Computed values

[SevenNet-0 (machine-learned potential)] orthorhombic Cs2PdHgI3Cl3 (space group Fmm2) (remark: doubtful: the cell and its end members may not have kept one structure): energy relative to the composition-weighted average of Cs2PdHgCl6 and Cs2PdHgI6 in their I4/mmm forms = 9.046 meV atom⁻¹
[SevenNet-0 (machine-learned potential)] orthorhombic Cs2PdHgI5Cl (space group Fmm2) (remark: doubtful: the cell and its end members may not have kept one structure): energy relative to the composition-weighted average of Cs2PdHgCl6 and Cs2PdHgI6 in their I4/mmm forms = 3.555 meV atom⁻¹